First-principles data

crystal	space group	system	functional	remark	result
Sc3Ru3BP2(10-10) slab	P-62m, #189	d_slab = 22.6 Å	HSE	doubtful: it includes the strain energy of another functional's geometry	surface energy 2.30 J/m2
La3GaO	C2/m, #12	-	GGA-PBEsol	-	bulk modulus 34 GPa